Computed values

DyP (dysprosium phosphide) (Fm-3m, #225), (110) facet, outermost layer DyP, subsurface DyP by r2SCAN → surface energy 1.6 J/m^2
CaNiP2O7 (001) (P-1, #2), outermost layer half a plane of O, subsurface half a plane of O and Ca by r2SCAN+U → surface energy 0.6 J/m^2
MgZnSe2 (010) (Pmn21, #31), outermost layer ZnSe, subsurface MgSe by r2SCAN+rVV10 → surface energy 0.5 J/m^2
Ba3SrTa2O9 (0001) (P-3m1, #164), outermost layer half a plane of Sr, subsurface Ba by r2SCAN → surface energy 1.0 J/m^2
Y2HfIr3 (110) (P4/mmm, #123), outermost layer Y2HfIr3, subsurface Y2HfIr3 by r2SCAN → surface energy 1.6 J/m^2
MnC6O6N2H6S2F6 (021) (P-1, #2), outermost layer ON, subsurface F by r2SCAN+U+rVV10 → surface energy 1.1 J/m^2
TaNiGe (210) (Pnma, #62), outermost layer Ge, subsurface Ta by r2SCAN → surface energy 2.0 J/m^2
LaRhSi2 (001) (Cmcm, #63), outermost layer LaRhSi2, subsurface LaRhSi2 by r2SCAN → surface energy 1.3 J/m^2